Simulation summary

With PET-MAD (a learned potential), we obtain for O/Ir(111) after exposure to 3 L of O₂ at 350 K an adsorption energy of the last O atoms added of -2.13 eV and a mean adsorption energy of oxygen of -2.56 eV. With r2SCAN (VASP, relaxed), we obtain for substitutional In on Si site 4 (2 Hf and 4 Si neighbors) in layer 2 of the a-Hf₀.₅₀Si₀.₅₀/Si interface (sample 3) an E_seg relative to the bulk of -1.64 eV, a change in electron barrier height (ΔΦ_B,n) of 0.0921 eV and a ΔV (doped − undoped) of 4.79 Å^3. Calculations on an O adlayer on a monolayer Tc film on the Ru(0001) substrate with r2SCAN (our DFT code) yield an oxygen adsorption energy (θ = 1/4 ML) of -3.72 eV, an E_ads(O) from 1/4 to 1/2 ML of -3.47 eV, an oxygen adsorption energy for the coverage step from 1/2 to 1 ML of -2.95 eV, a work function change at 1/4 ML of 0.10 eV and an out-of-plane O vibration frequency at 1/4 monolayer of 523 1/cm. With PET-MAD (a learned potential), we obtain for the Σ9(114) molybdenum grain boundary containing an interstitial oxygen impurity at position 2 a GB segregation energy E_seg per defect of -2.06 eV, a GB energy of 0.28 J/m^2 and a volume expansion per unit boundary area of 0.436 Å.